DFT results

At the HISS level, the (001) surface of Ta2Pt4Ni3 [C2/m] (22.6 Å film) shows a vacuum work function of 4.69 eV.

According to BLYP, a (100)-oriented YPt2Si surface [Pnma, orthorhombic] (thickness t = 7.3 Å) has a vacuum work function of 4.18 eV.

At the DFT-HSE06 level, a (110)-oriented ScTiPd2 surface [P4/mmm, tetragonal] (thickness t = 6.7 Å) shows a vacuum work function of 3.76 eV.

At the DFT-r2SCAN level, a Bi_Te center (next to 3 Hf) in a sheet of Hf2TiSe2Te4 (on 1 of 12 sublattice sites) shows a vacuum work function of 5.12 eV.

At the DFT-HSE06 level, a (11-20)-oriented ZrCuAl surface [P-6m2, hexagonal] (thickness t = 8.4 Å) shows a vacuum work function of 4.20 eV.

At the DFT-HSE06 level, a (001)-oriented Ti2NbSi6 surface [C222, orthorhombic] (thickness t = 6.6 Å) shows a vacuum work function of 3.88 eV.

At the DFT-r2SCAN level, the (11-20) surface of Mo2AlC [R3m] (6.0 Å film) shows a vacuum work function of 3.91 eV.

At the DFT-PBEsol level, a (001)-oriented Nb2Mo3Si10 surface [Fmmm, orthorhombic] (thickness t = 11.4 Å) shows a vacuum work function of 3.83 eV.

At the DFT-r2SCAN level, the (001) surface of InNiO3 [Pnma] (7.6 Å film) shows a vacuum work function of 6.10 eV.

At the DFT-r2SCAN level, a (010)-cut slab of Sc2NiAs (approximately 9 Å thick, indexed in the unit cell of the ordered structure) (remark: doubtful: the cells may be in different spin or electronic states, so their differences needn't come from the stated change) shows a vacuum work function of 3.89 eV.

At the DFT-PBEsol level, the (100) surface of LaMnTiGe2 [I-4m2] (4.1 Å film) (remark: doubtful) shows a vacuum work function of 3.46 eV.

At the DFT-r2SCAN level, the (100) surface of Ag3SiTe4 [I-42m] (6.2 Å film) shows a vacuum work function of 5.11 eV.

According to DFT-PBEsol, a (001)-oriented PuB12 surface [Fm-3m, cubic] (thickness t = 7.4 Å) has a vacuum work function of 5.12 eV.

According to DFT-r2SCAN, a (010)-oriented Hf3NbCN2 surface [Imm2, orthorhombic] (thickness t = 11.3 Å) has a vacuum work function of 3.13 eV.

According to DFT-HSE06, a (010)-oriented Pu surface [Fddd, orthorhombic] (thickness t = 6.9 Å) has a vacuum work function of 3.19 eV.

At the DFT-r2SCAN level, a (100)-cut slab of CaMgBi (slab thickness of about 9 Å, indexed in the ordered cell, Ca atoms nearest the surface replaced with Ba) shows a vacuum work function of 3.04 eV.

According to DFT-HSE06, a (10-10)-oriented Ti6PtGe2 surface [P-62m, hexagonal] (thickness t = 18.6 Å) has a vacuum work function of 4.15 eV.

According to MS-B86bl, a (11-20)-oriented mitrofanovite Pt3Te4 surface (thickness t = 6.0 Å) has a vacuum work function of 4.61 eV.

According to HISS, a (100)-oriented V4Al3 surface [I4/mmm, tetragonal] (thickness t = 7.8 Å) has a vacuum work function of 3.41 eV.

According to DFT (LDA), the (110) surface of NpSb2 [Cmce] (8.6 Å film) has a vacuum work function of 4.01 eV.

At the DFT-PBEsol level, a (010)-oriented Hf2CuGe surface [P21/m, monoclinic] (thickness t = 7.5 Å) shows a vacuum work function of 3.80 eV.

At the SOGGA level, a (100)-cut slab of NiS2 (thickness ~9 Å, O replacing the outermost S atoms) shows a vacuum work function of 5.34 eV.

At the DFT-PBEsol level, a (111)-cut slab of Y2FeGa6 (slab thickness of about 15 Å, indexed in the ordered cell, Ga atoms nearest the surface replaced with Al) shows a vacuum work function of 4.31 eV.

According to DFT-HSE06, a (100)-oriented TiNi3Al4 surface [I4/mmm, tetragonal] (thickness t = 9.7 Å) (remark: doubtful) has a vacuum work function of 4.45 eV.